First-principles data

Compound  Case  Method  Remark  Result
amorphous In-Zn oxide (In:Zn = 1:2)  hydroxyl's H at an O vacancy holding two H (charge +2)  r2SCAN  such values missed their lab check, which had only other elements; a learned potential made the glass  ²H nuclear quadrupole coupling constant C_Q (mean absolute value, 7 sites) 0.241 MHz; smallest absolute ²H quadrupole coupling constant C_Q among 7 sites 0.187 MHz; highest absolute value of C_Q(²H) across 7 sites 0.296 MHz; SD (1σ) of abs(C_Q) for ²H over 7 sites 0.043 MHz
a-In-Zn-O (cation ratio In:Zn = 1:5)  hydroxyl's H at interstitial H (charge +1)  LAK on r2SCAN geometries  such values missed their lab check, which had only other elements; a learned potential made the glass; some sites include a lasting rearrangement of the glass  ²H nuclear quadrupole coupling constant C_Q (mean absolute value, 27 sites) 0.222 MHz; smallest absolute ²H quadrupole coupling constant C_Q among 27 sites 0.123 MHz; highest absolute value of C_Q(²H) across 27 sites 0.307 MHz; SD (1σ) of abs(C_Q) for ²H over 27 sites 0.058 MHz; site-averaged ²H NMR quadrupolar coupling magnitude C_Q (6 sites whose oxygen is bonded to 1 indium and 2 zinc neighbours) 0.216 MHz; mean absolute value of C_Q(H-2) over the 19 sites where its O neighbour is bonded to 3 Zn 0.226 MHz